| Formula | Symmetry | System | Functional | Result |
|---|---|---|---|---|
| In3Ga5Se5S3 | P3m1 | at 1 GPa | r2SCAN+D3(BJ) | harmonic mean of the directional hole effective masses 0.338 m₀ |
| Ge$_{4}$Se$_{3}$Te | Pm | +1.6% uniaxial deformation along [010], cell otherwise fixed | evGW@r2SCAN | theoretical minimum direct band gap 1.258 eV |